[r²SCAN] CaCu2Au2Al8 (C2/m): density of states within about 0.4 eV of the Fermi energy = 0.217 states/eV per atom
[r²SCAN] Ca2Zn3Al (P63/mmc): density of states within about 0.4 eV of the Fermi energy = 0.352 states/eV per atom